Calculated properties

* wurtzite AlN in P63mc, B on Al's site next to Sc on Al's site, charge -1, spin 1/2, about C1 symmetry, nucleus: Al with 4 N at 1.82 to 1.90 Å, 3.25 Å from the atom with the most spin: r2SCAN on HSE06 geometries ²⁷Al C_Q -4.29 MHz, local spin population from Voronoi analysis 0.012 electrons
* reaction Si2H6* → 2 SiH3* on Co/Si-terminated CoSi(100) precovered with 2.6 acac per nm², 1.56 nm² cell, acac: acetylacetonate: rev-vdW-DF2 (remark: not checked against measurements; the surface itself rearranges; the layer rearranges into a higher form than its reference, and a lower one may exist; it may split as it lands) surface reaction energy ΔE, each adsorbate in its own cell -0.21 eV
* bare Ru(0001), band of the skeletal bend at N bonded to two C and two Ru (mixed with the rock of CH3 bonded to N; symmetric Ru-N stretch of N bonded to two C and two Ru; the higher in wavenumber of 2 such; one mode per cell) at the reacting site after the step SiMe3* → SiMe2* + Me* (earlier: SiMe3(NMe2) dissociates at its bond to NMe2), 1.0 nm² cell: r2SCAN+rVV10 (remark: not checked against measurements; the product may have lower forms) infrared intensity I_⊥ (per cell, field perpendicular to the surface plane) 0.0 km/mol
* hydroxylated monoclinic ZrO2 (-111) facet with 4.5 μ-OH groups per nm², N atom (in C9H17N2O3Zr; bonded to 2 C and Zr, and to Zr of the surface; one of 2 alike) of the adsorbed product of the step O-Zr(C5H5)(NMe2)2* + O3 → O-Zr(NMe2)2(C5H5O3)* (earlier: ZrCp(NMe2)3 binds at O-H and loses NMe2 as HNMe2), surface coverage 0.75 nm⁻²: r2SCAN ΔSCF on r2SCAN+rVV10 geometries (remark: not checked against measurements; the product may have lower forms) N 1s core-level binding-energy shift relative to N bonded to 2 C and Zr in gaseous ZrCp(NMe2)3, averaged over 3 such atoms -0.22 eV, initial-state part of the N 1s shift (relative to N bonded to 2 C and Zr in gaseous ZrCp(NMe2)3, a mean over 3 such atoms) 0.79 eV, final-state (screening) part of the N 1s shift (relative to N bonded to 2 C and Zr in gaseous ZrCp(NMe2)3, a mean over 3 such atoms) -1.01 eV
* C diffusion along the coincidence interface of Ru(0001) with two sheets of graphene, matched at 13:16 surface cells, rotated by 13.9°, graphene strained by -1% and -1%: r2SCAN+rVV10 (remark: the same calculation in r2SCAN missed its lab check; an idealized interface) carbon interstitial migration energy in the [2-1-10] direction 1.10 eV, carbon interstitial migration energy in the [01-10] direction 1.10 eV
* bare TiO2(110) in the rutile structure, ordered monolayer of the thiol C11H25NS (R-SH → RS* + H*, R = 11-aminoundecyl, H* on a surface anion), packing density 2.61 molecules/nm², 1 per supercell: rev-vdW-DF2 (remark: this kind of calculation missed its lab check; sensitive to the slab's thickness; such changes were mostly too negative) surface-dipole contribution to the work function change on coating (vacuum-level step, no band bending) -1.43 eV
* aqueous H2O2 etching of the Ge-O bond of Ge(OH)3-OH, the O-O bond of the etchant unbroken, 1 M etchant, 3 more waters treated explicitly, associative channel: ωB97M-V/C-PCM//B3LYP-D4 (remark: this method missed its lab check; the change with temperature is unreliable) log10 of the pseudo-first-order Eyring rate constant per bond in s⁻¹ at 80 °C and 1 mol/L etchant 3.4
* WC in P-6m2, Sn on C's site, rich limits set by the pure elements or spontaneous vacancies, ignoring other compounds: RPBE on r2SCAN geometries (remark: not checked against measurements) dissolution energy of Sn from bulk Sn (W-rich) 9.24 eV, dissolution energy of Sn from bulk Sn (C-rich) 9.65 eV